Calculated properties

When Hf1 K8 Nb7 O24 (R3m, No. 160) is calculated with DFT-r2SCAN, the density is 4.82 g/cm³, the energy above competing phases is 14 meV/atom, the cohesive energy is 5.93 eV/atom and the states at Fermi level is 0.21 per eV per atom.
We ran DFT-r2SCAN on F1 N4 Si1 Y3 (I4/mcm, No. 140) and found that its density is 5.64 g/cm³, its energy above competing phases is 78 meV/atom and its cohesive energy is 6.22 eV/atom.
When CuMoO4 (Cmcm) is calculated with DFT-r2SCAN, the density is 4.85 g/cm³, the energy above competing phases is 44 meV/atom and the cohesive energy is 5.09 eV/atom.
We ran DFT-r2SCAN on Au3 Mn2 (P4132, No. 213) and found that its density is 14.14 g/cm³, its energy above competing phases is 160 meV/atom, its cohesive energy is 3.51 eV/atom and its states at Fermi level is 0.43 per eV per atom.
We ran DFT-r2SCAN on Si5 Te2 Ti10 (Ccce, No. 68) and found that its density is 5.17 g/cm³, its energy above competing phases is 46 meV/atom, its cohesive energy is 5.16 eV/atom and its states at Fermi level is 0.64 per eV per atom.
When Sc3Hg2N2 (R-3m) is calculated with DFT-r2SCAN, the density is 8.44 g/cm³, the energy above competing phases is 20 meV/atom, the cohesive energy is 4.60 eV/atom and the states at Fermi level is 0.33 per eV per atom.
When Al3 Ga2 Na1 Ru4 (P4/mmm, No. 123) is calculated with r²SCAN+rVV10, the density is 7.36 g/cm³, the cohesive energy is 4.99 eV/atom and the states at Fermi level is 0.641 per eV per atom.
We ran DFT-r2SCAN on N15 Sc14 Th1 (I4/m, No. 87) and found that its density is 5.00 g/cm³, its energy above competing phases is 40 meV/atom, its cohesive energy is 6.58 eV/atom and its states at Fermi level is 0.08 per eV per atom.
When Ba2 C5 N10 Y2 (C2/m, No. 12) is calculated with DFT-r2SCAN, the density is 3.71 g/cm³, the energy above competing phases is 33 meV/atom and the cohesive energy is 6.07 eV/atom.
When CoMn3Mo2N6 (R3m) is calculated with DFT-r2SCAN, the density is 7.19 g/cm³, the energy above competing phases is 31 meV/atom and the cohesive energy is 5.03 eV/atom.
We ran DFT-r2SCAN on LiLa3Ta2O8F4 (I41/a) and found that its density is 6.48 g/cm³, its energy above competing phases is 31 meV/atom and its cohesive energy is 6.76 eV/atom.
We ran DFT-r2SCAN on Fe1 Ge1 Ir1 Ru1 (P4/nmm, No. 129) and found that its density is 12.94 g/cm³, its energy above competing phases is 60 meV/atom, its cohesive energy is 5.68 eV/atom and its states at Fermi level is 0.60 per eV per atom.
We ran DFT-r2SCAN on Bi2 C1 Hf3 N1 (R3m, No. 160) and found that its density is 12.03 g/cm³, its energy above competing phases is 51 meV/atom, its cohesive energy is 6.09 eV/atom and its states at Fermi level is 0.33 per eV per atom.
When Ba4 Bi2 Te1 (I-42d, No. 122) is calculated with r²SCAN+rVV10, the density is 6.20 g/cm³, the energy above competing phases is -44 meV/atom and the cohesive energy is 3.85 eV/atom.
When Cu17 S8 (P2, No. 3) is calculated with DFT-r2SCAN, the density is 6.16 g/cm³, the energy above competing phases is 92 meV/atom, the cohesive energy is 3.71 eV/atom and the states at Fermi level is 0.09 per eV per atom.
We ran DFT-r2SCAN on Bi1 Ge4 Sb3 Ti4 (P4/nmm, No. 129) and found that its density is 7.64 g/cm³, its energy above competing phases is 48 meV/atom, its cohesive energy is 4.08 eV/atom and its states at Fermi level is 0.42 per eV per atom.